First-principles data

HfTe (space group P6_3/mmc)
functional: OFR2
density of states within about 0.2 eV of the Fermi level: 0.322 states/eV per atom

CoNb5Ta4 (space group P4/mmm)
functional: SOGGA11
density of states within about 0.2 eV of the Fermi level: 1.219 states/eV per atom

HfNi3Si4 (space group Pm)
functional: r2SCAN-L
density of states within about 0.2 eV of the Fermi level: 0.397 states/eV per atom

AgGa5In (space group P4/mmm)
functional: r2SCAN+SOC
density of states within about 0.2 eV of the Fermi level: 0.371 states/eV per atom

Cr3Sn (space group Pm-3n), fixed Mo3Sn cell
functional: LDA
density of states within about 0.2 eV of the Fermi level: 1.230 states/eV per atom
largest spin moment on one atom: 0.000 μB

BaGe4Ni2SrZn2 (space group C222), pressurized to 8 GPa
functional: LDA
density of states within about 0.2 eV of the Fermi level: 0.469 states/eV per atom

LaMg2Ni (space group Cmcm)
functional: LDA
density of states within about 0.2 eV of the Fermi level: 0.623 states/eV per atom

sudovikovite (PtSe2), uniaxial strain ∥ [11-20]: -0.5%
functional: r2SCAN+rVV10
density of states within about 0.2 eV of the Fermi level: 0.151 states/eV per atom
mean Fermi velocity: 3.425 10⁵ m/s

Pt3W2 (space group P3m1), pressurized to 12 GPa
functional: LAK
density of states within about 0.2 eV of the Fermi level: 0.725 states/eV per atom

SSe5Ti2 (space group Pm)
functional: GFN1-xTB (tight binding)
density of states within about 0.2 eV of the Fermi level: 0.366 states/eV per atom

Ti4Mn3Fe (space group P4/mmm), +3% biaxial strain in the (100) plane, other dimensions held
functional: r2SCAN-L
density of states within about 0.2 eV of the Fermi level: 1.090 states/eV per atom

B2Ru3Yb (space group P6/mmm)
functional: r2SCAN-L
density of states within about 0.2 eV of the Fermi level: 0.983 states/eV per atom